Simulation summary

We ran DFT-HSE06 on B₂NP in P6̄m2, #187 (under 2 GPa) and found that its computed band gap is 0.74 eV. When tripotassium phosphide in P6₃/mmc, #194 is calculated with DFT (LDA), the shear modulus (Hill average) is 8.22 GPa, the Young's modulus (Hill average) is 21.32 GPa, the elastic constant C11 is 31.23 GPa, the elastic constant C12 is 16.25 GPa, the elastic constant C13 is 5.73 GPa and the elastic constant C33 is 39.10 GPa. We ran PBE0@PBE on HfSnO4 in Cmmm (+1% uniaxial strain along [001], other dimensions held) and found that its computed smallest direct gap is 4.538 eV. When a sheet of CuSn3O4 (+3% uniaxial strain in its plane, at right angles to a shortest lattice vector) is calculated with DFT-PBEsol (remark: doubtful), the magnetic moment is 0.06 μB/atom. When CNNb₂ in Imma, #74 is calculated with DFT-PBE (remark: doubtful), the density of states within about 0.4 eV of the Fermi level is 0.435 states/eV per atom. We ran PBE+D3(BJ) on KF in Fm-3m (+1.5% uniaxial strain along [111], other dimensions held) and found that its computed smallest direct gap is 6.078 eV. Experiment gives unstrained KF (rocksalt, Fm-3m) a band gap of 10.9 eV (80 K, direct, Γ15(3/2)-Γ1 interband threshold, optical absorption). When Hf4ZrC4P in R3m is calculated with DFT-PBE, the volume is 13.7 Å³/atom. When R8 elemental silicon in R3̄, #148 (under 7.5 GPa) is calculated with SCC-DFTB (tight binding) (remark: without LO-TO splitting), the highest zone-center phonon is 514 cm-1. Experimentally, Si (diamond, Fd-3m) at ambient pressure has a highest zone-centre phonon of 521 cm⁻¹ (Raman scattering).